Simulation summary

BaCd₄La in No. 216
functional: PET-OMat-S (machine-learned potential)
B0: 35 GPa

Sc2InAlN4 in R3m
functional: GGA-PBEsol
B0: 213 GPa

Mg₂OSc₆ in No. 225
functional: DFT-LDA
B0: 71 GPa

Al₃Ga₂InP₆ in No. 25
functional: GGA-PBEsol
B0: 83 GPa

Cd2Si2PSb2As in C2
functional: GGA-PBEsol
B0: 60 GPa

titanium diselenide in No. 227
functional: GGA-PBEsol
B0: 49 GPa

Ga₂PbS₂Se₂ in No. 66
functional: HSE12
B0: 39 GPa

CoNb₂Ru₃ in No. 166
functional: HSE06 hybrid DFT
B0: 284 GPa

CuIr₂Zn₃ in No. 65
functional: GGA-PBEsol
B0: 198 GPa

Ge₂Si₂TaTi₃ in No. 6
functional: SevenNet-0 (machine-learned potential)
B0: 122 GPa

AsCa₂NSr in No. 123
functional: PET-OMAD-S+D3(BJ) (machine-learned potential)
B0: 66 GPa

As₃SScY₃ in No. 38
functional: PET-OMAD-S (machine-learned potential)
B0: 88 GPa